Simulation summary

| compound | symmetry | method | remark | E_form [eV atom⁻¹] |
|---|---|---|---|---|
| WMo₂AlN₄ | P3m1 | r2SCAN+SOC | - | -0.49 |
| Hf₄AlPb | I422 | r2SCAN | - | -0.20 |
| Na₂LiAsSe₄ | I4̄ | PBEsol | - | -0.67 |
| GaAlNSb | P3m1 | AM05 | doubtful: it includes the strain energy of another functional's geometry | -0.30 |
| Ti₂Ru₄RhAl₃ | P4mm | PET-OMat-S (machine-learned potential) | - | -0.78 |
| TiAg₃ | P6₃/mmc | SevenNet-l3i5 (machine-learned potential) | - | 0.10 |
| LaMn2Ge2N | Cmmm | PET-OMat-S (machine-learned potential) | - | -0.54 |
| Y₃Al | Pm3̄m | HSE06 | doubtful: it includes the strain energy of another functional's geometry | -0.19 |